Calculated properties

CuO8ScW2 in P-1, No. 2 was studied in hybrid DFT (HSE06), where its calculated lowest direct bandgap equals 2.28 eV, its bandgap calculated with spin–orbit coupling (SOC) equals 2.08 eV and its calculated lowest direct bandgap including spin-orbit interaction equals 2.26 eV.
Within hybrid DFT (HSE06), ClIZn in Cmmm, No. 65 is found to have a calculated lowest direct bandgap of 4.30 eV, a bandgap calculated with spin–orbit coupling (SOC) of 4.07 eV and a calculated lowest direct bandgap including spin-orbit interaction of 4.07 eV.